Simulation summary

Calculations on Si<sub>2</sub>(ads) on CoAl(110) with Al/Co termination with rev-vdW-DF2 yield a smallest bond length between Si of the adsorbate and Co of the surface of 2.27 Å, a smallest bond length between Si of the adsorbate and Al of the surface of 2.73 Å and an intramolecular Si–Si bond length of the adsorbed species of 2.51 Å.
Calculations on the reaction Si-CH3 + HF → Si-F + CH4 of one molecule with one Si-CH3 bond in amorphous organosilicate dielectric (SiCOH) averaging 0.33 methyl groups per silicon atom (simulated as Si<sub>30</sub>C<sub>10</sub>O<sub>55</sub>H<sub>30</sub>) (at one 1.83 Å bond picked for a low product, with the attacked Si bonded to 3 O and 1 C, and the leaving C to 3 H and 1 Si at angles of 110°, 111° and 112° to the bond, with the molecule beside it, before it reacts) with r2SCAN+rVV10 (remark: the glass is a bond-switching model) yield a distance between the attacked Si and the leaving C of 1.84 Å, a Si···F separation of the attacked centre and the guest molecule's F of 2.78 Å, a d(F_molecule–H_transferred) of 0.96 Å and a C(leaving)–H(transferred) distance of 3.66 Å.
With DFT (r2SCAN), we obtain for a B atom occupying a C lattice site adjacent to a C monovacancy (B<sub>C</sub>–V<sub>C</sub>) in zincblende silicon carbide (lowest-energy configuration for each charge state) (remark: one charge would lose its carrier to a band; not checked against measurements) a trap level E<sub>t</sub> − E<sub>v</sub> (0/-) of 1.74 eV, a d(E<sub>T</sub> − E<sub>V</sub>)/dp, 0/-1 level of -4 meV/GPa and a pressure coefficient of E<sub>C</sub> − ε(0/-1) of 1 meV/GPa.
With RPBE on rescaled rev-vdW-DF2 geometries, we obtain for Sn_Si in CoSi(100) (Co/Si-terminated, site depth 4.4 Å) (remark: the same calculation in rev-vdW-DF2 missed its lab check on pure metals; the clean slab may be magnetic) a substitutional energy of Sn at the Si site (reference states: crystalline α-Sn and Si) of 2.53 eV.
Calculations on the etch step *ReF2 + *F → ReF3(g) (the Re is an adatom, and takes F from the terrace) on Re(0001) with 1.0 F/nm² on the terrace (in-plane supercell area: 1.05 nm2) with rev-vdW-DF2//r2SCAN+rVV10 (remark: not checked against measurements; the open-shell product is less sure) yield an E<sub>a</sub>,overall (largest rise from any state to a later one, incl. desorption) of 4.89 eV.
Calculations on [SeO<sub>3</sub>(OH)]- (solvent: water) (singlet tetrahedral complex) with ωB97M-V/SMD//B3LYP-D4 with 12 explicit outer waters yield an average net IAO charge on all outer waters combined of -0.20 e.
With r2SCAN-D4/SMD//B3LYP-D4 with no outer waters and a literature proton hydration energy, we obtain for the aqueous-phase reaction H<sub>2</sub>SO<sub>3</sub> = HSO<sub>3</sub>⁻ + H⁺ (ligand, in any protonation state: sulfite) (remark: the same calculation in ωB97M-V/SMD missed its lab check; the method's mean absolute error on like measurements is 3.4 log units) an ionisation constant pKa at 25 °C of -2.0.
With RPBE//rev-vdW-DF2, we obtain for the reaction SiCl3OC(CH3)(CHC(CH3)(O))* → acac* + SiCl3* on Si-terminated IrSi(011) (axes b < a < c) (acac: acetylacetonate) (remark: a lower, chelated state may have been missed) an activation energy from the adsorbed reactant of 1.99 eV.
Calculations on a free-standing (101) film of 8 cation layers cut from polar orthorhombic (Pca21) ZrO2 (polar axis c, with 3 × (O replaced by NH) on each face per 37 Å² cell, faces named by its polarization as cut) with r2SCAN+rVV10 (remark: not checked against measurements; the film left that phase as it relaxed, and what it became depends on the search) yield a percent change in the distance between cation planes 7 and 8 with respect to the bulk (counting from the positively polarized surface) of -16.6 %.
Calculations on a single Mo adatom at an A step (with a square microfacet) of Rh(111) with DFT (PBEsol) (remark: the same calculation in r2SCAN+rVV10 missed its lab check on barriers; the adatom is metastable, as it's lower once it enters or rearranges the surface) yield an activation energy for adatom hopping on the upper terrace of 0.455 eV, a diffusion barrier for hopping along the lower step edge of 0.857 eV, an activation energy for hopping down over the step edge, starting at the upper edge of 1.247 eV, an additional step-edge barrier for hopping down, taken as descent saddle energy minus terrace saddle energy of 0.936 eV, a step-down diffusion barrier via atomic exchange, relative to the upper-edge site of 0.280 eV and a ΔE<sub>ES</sub> for the exchange mechanism, E<sub>TS</sub>(descent) − E<sub>TS</sub>(terrace) of -0.031 eV.
Calculations on initially bare wurtzite ZnO(10-10) with 0.7 × 10¹⁴ O cm⁻² replaced by S (in-plane supercell area: 1.34 nm2) with r2SCAN+rVV10 yield a pre-modification mean Bader charge of surface Zn that becomes bonded to 1 added S of 1.27 e, a Q<sub>Bader</sub> (mean, after modification) of surface Zn bonded to 1 added S of 1.16 e, an average backbond length to O before the modification for surface Zn bound to 1 of the added S (intact backbonds only) of 1.959 Å and a mean d(Zn–O) of intact back bonds, post-modification, surface Zn with 1 added S of 1.956 Å.
With r2SCAN+rVV10, we obtain for H2S adsorbed on amorphous SiO2 with 2.1 OSiMe3 and 2.1 OH per nm² (coverage 0.69 per nm², intact) (remark: one small patch, and a learned potential made the glass; the surface is metastable, as it has a lower form) a shortest H-bond distance r(H···O), adsorbate S-H donor of 2.22 Å and a largest change in d(S–H) from the free to the adsorbed molecule of 0.006 Å.
Calculations on Ti(cyclo[CCHCHCHCH])(CH3)2Cp adsorbed on Si-terminated TiSi(210) (axes b < c < a) with rev-vdW-DF2 yield a smallest bond length between Ti of the adsorbate and Si of the surface of 2.68 Å, a minimum Ti-Ti bond length between adsorbate and surface of 3.26 Å, a smallest bond length between C of the adsorbate and Ti of the surface of 2.28 Å, a smallest bond length between H of the adsorbate and Ti of the surface of 2.08 Å, a smallest bond length between C of the adsorbate and Si of the surface of 1.99 Å and a maximum Ti–C bond distance in the adsorbate of 2.39 Å.
Calculations on K on an interstitial site at the Shockley partial with a 90° angle between Burgers vector and dislocation line in silicon (Fd-3m, No. 227) (Burgers vector 1/6⟨112⟩, line along ⟨110⟩, glide plane (111), core structure: glide set, with the double-period reconstruction, one defect per 15.4 Å of line) with DFT (r2SCAN) (remark: not checked against measurements) yield a bulk defect level (+1/-1) above E<sub>v</sub> of 0.56 eV.
With DFT (r2SCAN), we obtain for Ru<sub>3</sub>Al<sub>2</sub>B<sub>2</sub> (Cmmm, No. 65) (cell edges c, a, b in order of increasing length) a unit cell dimension a of 3.023 Å, a b-axis lattice constant of 17.646 Å and a c-axis length of 2.920 Å.
Calculations on a freestanding 1.81 nm thick membrane with (110) surface orientation, made of molybdenum disilicide (I4/mmm, No. 139) (8 layers of atoms, upper face decorated with ordered nitrogen adatoms at an areal density of 5.6 nm⁻²) with DFT (r2SCAN) (remark: this method missed its lab check on elements' work functions) yield a (Φ<sub>top</sub> + Φ<sub>bottom</sub>)/2 of 4.51 eV.
With PBE0-D3(BJ)//ωB97X-D3(BJ), we obtain for the gas-phase dissociative ionization e⁻ + SiHMe3 → SiHMe2 + CH3⁺ + 2 e⁻ (remark: not checked against measurements) a thermodynamic threshold energy at 0 K of 13.73 eV.
With dielectric-dependent range-separated hybrid r2SCAN, we obtain for a vacancy of Se in free-standing monolayer WSSe (Janus 2H) (remark: such values missed their lab check) a trap level E<sub>t</sub> − E<sub>v</sub> (0/-) of 2.09 eV, a trap depth E<sub>c</sub> − E<sub>t</sub> (0/-) of 0.67 eV and a CTL (0/-1) w.r.t. vacuum of -4.02 eV.
Calculations on cyclo[CCHCHCHCH]* → CHCHCHCHC* on W(110) with harmonic transition-state theory on r2SCAN+rVV10//rev-vdW-DF2 (remark: the same calculation in rev-vdW-DF2 missed its lab check on barriers) yield a base-10 logarithm of the forward reaction rate constant in s⁻¹ at 200 °C of 8.9, a base-10 logarithm of the forward reaction rate constant in s⁻¹ at 300 °C of 9.7, a base-10 logarithm of the forward reaction rate constant in s⁻¹ at 400 °C of 10.2 and a log10 k<sub>r</sub> (s⁻¹) for the reverse reaction at 300 °C of -0.7.
With HSE06 ΔSCF on r2SCAN geometries, we obtain for a Mg atom occupying a Ti lattice site (Mg<sub>Ti</sub>) in anatase titanium dioxide (I4<sub>1</sub>/amd, No. 141) (charge 0, atom: Ti with 6 O at 1.78 to 2.03 Å, 3.2 Å from the defect) (remark: such values missed their lab check, which had only other elements; metastable, as the same atoms form a lower defect) a Ti 2p core-level binding energy shift from the defect-free crystal of -0.30 eV.
With r2SCAN-D4//ωB97X-D3(BJ), we obtain for the gas-phase dissociative ionization e⁻ + VMe4 → VMe3 + CH3⁺ + 2 e⁻ (remark: not checked against measurements) a thermodynamic threshold energy at 0 K of 12.49 eV.
With r2SCAN on PBEsol geometries, we obtain for randomly distributed substitutional Ca on Si sites in calcium disilicide (R-3m, No. 166) (c = 6.1/100 per lattice site, or 9% relative to Si sites only) (remark: the lattice partly rebuilt itself on relaxing; a cell changed shape, which a film might not allow) a DOS at E<sub>F</sub> of 0.23 states/(eV atom).
Calculations on Mg on Si's site next to O on N's site in beta-Si3N4 (P63/m) (charge +1, spin 1, on the N site with 3 Si at a mean 1.74 Å, about C1 symmetry, nucleus: Mg with 3 N at 1.90 to 2.01 Å and 1 O at 1.94 Å, part of the defect, 1.97 Å from the atom with the most spin) with PBEsol on HSE06 geometries (remark: the isotropic part lacks core polarization) yield a ²⁵Mg isotropic hyperfine coupling constant of 2.03 MHz and a b(²⁵Mg) = (A∥ − a)/2 of -0.05 MHz.
Calculations on Tc replacing Ga in GaP (gallium monophosphide) (overall spin moment 0 μB when the defect charge is 0, 1 μB when it is -1) with HSE06 + one-dimensional multiphonon theory (remark: from an extrapolated curve; other routes probably dominate; such values missed their lab check badly, and real capture can be far faster) yield an electron capture cross-section σ<sub>n</sub> at 300 K via direct multiphonon emission, defect charge q = 0 before capture of 4.4e-17 cm², an electron capture cross-section σ<sub>n</sub> at 150 K via direct multiphonon emission, defect charge q = 0 before capture of 5.2e-18 cm², an electron capture cross-section σ<sub>n</sub> at 450 K via direct multiphonon emission, defect charge q = 0 before capture of 1.7e-16 cm², a direct multiphonon electron capture coefficient at 300 K for the defect in charge state 0 of 8.4e-10 cm³/s and an activation energy of the electron capture cross-section near 300 K, charge state 0 of 0.09 eV.